| Formula | Space group | Case | Method | Remark | Result |
|---|---|---|---|---|---|
| Al₃Ti | I4/mmm, tetragonal | free-standing (112) nanofilm (thickness 1.14 nm), D022 structure, 5 atomic layers | RPBE on rescaled r2SCAN geometries | functionals differ widely on its moments | maximum magnetic moment per atomic site 0.00 μB |
| CCN* → C2* + N* step on ruthenium/silicon-terminated CsCl-type RuSi(110) | - | - | r2SCAN+rVV10//rev-vdW-DF2 | not checked against measurements | energy of reaction with all species adsorbed separately 0.50 eV |
| HNEt2 adsorbed on bare C54-TiSi2(001) | - | coverage 0.64 per nm², intact | rev-vdW-DF2 | not checked against measurements; the thin slab distorts; the surface is metastable, as it has a lower form | binding energy to the surface (negative if bound) -1.37 eV |
| isolated system of one neutral oxygen atom and one neutral calcium atom | - | in the lowest electronic state located | scalar-relativistic r2SCAN | - | energy gap between the two lowest electronic configurations found at 0.45 Å 0.36 eV; energy gap between the two lowest electronic configurations found at 0.5 Å 0.63 eV; energy gap between the two lowest electronic configurations found at 0.6 Å 0.74 eV; energy gap between the two lowest electronic configurations found at 0.7 Å 0.39 eV; energy gap between the two lowest electronic configurations found at 0.8 Å 0.60 eV; energy gap between the two lowest electronic configurations found at 0.9 Å 0.85 eV |
| gaseous TiCl4(NMe3)⁺ | - | doublet, in loosely held pieces, cation of: tetrachloro(trimethylamine)titanium | ωB97X-D3(BJ) | - | smallest Ti–Cl separation 2.127 angstrom; Ti–N separation 4.055 angstrom |
| Ru(CO)₂* dissociation to Ru(CO)* + CO* on CO-precovered Ru(0001) (7.9 CO nm⁻²) | - | simulation cell of 1.02 nm² in the surface plane | optB88-vdW//rev-vdW-DF2 | the same calculation in rev-vdW-DF2 missed its lab check on clean surfaces' barriers; an adsorbed state may be short-lived; the barrier may be too high, as the path starts above the reactants' lowest state | activation energy (Ea) relative to the adsorbed reactant state 0.99 eV; reverse activation barrier from the separately adsorbed products 0.66 eV |
| Mo(C₆H₆)(NH₂) adsorbed on the Mo/N-terminated (001) surface of β-Mo₂N | - | - | RPBE//rev-vdW-DF2 | the same calculation in rev-vdW-DF2 missed its lab check | formation energy relative to Mo(s), CH₄(g), NH₃(g) and H₂(g) 7.08 eV |
| interstitial H in a TiN(001)/a-HfO₂/TiN(001) stack with an excess of 5.2 O per nm² | - | N = 8.6×10¹³ cm⁻², inside the electrode at 3.2 Å from interface 1 | HSE06 | one site in one model; not checked against measurements | defect formation energy, EF set by the metal electrode, μ from the total energy of the H₂ molecule 2.33 eV |
| Mo | Im-3m, cubic | impurity-diffusion jump of one titanium atom into a neighboring molybdenum vacancy, jump vector (0.5, 0.5, 0.5) in fractional coordinates, jump length 2.73 Å | r2SCAN | not checked against measurements | migration energy Em 1.23 eV |
| amorphous InGaZnO4 (cooled at 3 K/ps) | - | O atom (bonded to 1 In, 1 Ga and 1 Zn; to 1 Ga and 2 Zn without the defect; 3.86 Å from the defect) at interstitial H (charge +1; as a hydroxyl; nearest metals Ga at 2.4 Å, In at 2.6 Å, Zn at 2.7 Å, Zn at 2.7 Å and Ga at 2.9 Å) | LAK on r2SCAN geometries | such values missed their lab check; a learned potential made the glass | NQCC C_Q for ¹⁷O 5.07 MHz |
| ZB AlN containing 8.33% calcium and 8.33% silicon (cation basis) | - | σ = 0, single SQS configuration, Al₄₀Ca₄Si₄N₄₈ | PBEsol | not checked against measurements | energy referenced to the wurtzite polymorph 26.8 meV per formula unit |
| SiO₂(101) (α-cristobalite, 4.9 single silanols/nm²) | - | reaction O-H* + TiF4 → O-TiF3* + HF (first ligand exchange), periodic cell with a 1.63 nm² cross section | transition-state theory on rev-vdW-DF2//r2SCAN+rVV10 | r2SCAN+rVV10 missed its lab check on barriers; the products lie above the transition state | log_10 r for barrier crossing from the gas phase (r in s⁻¹ per unoccupied site, p = 1 Torr, T = 100 °C) 1.2; log_10 r for barrier crossing from the gas phase (r in s⁻¹ per unoccupied site, p = 1 Torr, T = 200 °C) 0.9; log_10 r for barrier crossing from the gas phase (r in s⁻¹ per unoccupied site, p = 1 Torr, T = 300 °C) 0.8; log_10 r for barrier crossing from the gas phase (r in s⁻¹ per unoccupied site, p = 1 Torr, T = 400 °C) 0.7; log_10 k(100 °C) for barrier crossing by the adsorbed reactant (k in s⁻¹) 3.6; log_10 k(200 °C) for barrier crossing by the adsorbed reactant (k in s⁻¹) 5.3 |